First-principles data

ScPtSn (space group P63mc, no. 186) by PET-MAD-S 1.6 (machine-learned potential) (remark: without LO-TO splitting) → highest Γ-point phonon frequency 239 cm^-1
Sc2HfTe4 (space group Cmmm, no. 65) by r²SCAN (remark: without LO-TO splitting) → highest Γ-point phonon frequency 226 cm^-1
BeCd4Se3Te2 (space group Imm2, no. 44), on the lattice of BeZn4Se3Te2 by GGA-PBEsol (remark: without LO-TO splitting) → highest Γ-point phonon frequency 533 cm^-1
PtAu4 (space group I4/m, no. 87) by GGA-PBEsol (remark: without LO-TO splitting) → highest Γ-point phonon frequency 145 cm^-1
InB3Sb2As2 (space group Amm2) by GGA-PBEsol (remark: without LO-TO splitting) → highest Γ-point phonon frequency 593 cm^-1
BaSrS2O8 (space group R-3, no. 148) by PBEsol0+SOC (remark: without LO-TO splitting) → highest Γ-point phonon frequency 1215 cm^-1
MgIn2SnAs4 (space group I-42m, no. 121), at 1 GPa by r²SCAN (remark: without LO-TO splitting) → highest Γ-point phonon frequency 299 cm^-1
Ta3Ga (space group P4/mmm, no. 123) by PET-OMAD-S (machine-learned potential) (remark: without LO-TO splitting) → highest Γ-point phonon frequency 198 cm^-1
CoPtF6 (space group R-3), -0.8% biaxial strain in the (10-10) plane by GGA-PBEsol (remark: without LO-TO splitting) → highest Γ-point phonon frequency 550 cm^-1
CsVAs2 (space group Fd-3m) by PET-OMAD-S (machine-learned potential) (remark: without LO-TO splitting) → highest Γ-point phonon frequency 377 cm^-1
Al4LaY (space group F-43m, no. 216) by PET-OMAD-S (machine-learned potential) (remark: without LO-TO splitting) → highest Γ-point phonon frequency 339 cm^-1
Ba2TiPtO6 (space group Fm-3m, no. 225) by GGA-PBEsol (remark: without LO-TO splitting) → highest Γ-point phonon frequency 748 cm^-1
BaIrRh (space group Imma, no. 74) by GGA-PBEsol (remark: without LO-TO splitting) → highest Γ-point phonon frequency 187 cm^-1
Lu5Co4Cu (space group P4/mmm) by r²SCAN (remark: without LO-TO splitting) → highest Γ-point phonon frequency 172 cm^-1
Ag4Al3 (space group Immm, no. 71), +2% biaxial strain in the (001) plane, other dimensions held by GGA-PBEsol (remark: without LO-TO splitting) → highest Γ-point phonon frequency 274 cm^-1
NbCu5 (space group Cmmm) by r²SCAN (remark: without LO-TO splitting) → highest Γ-point phonon frequency 251 cm^-1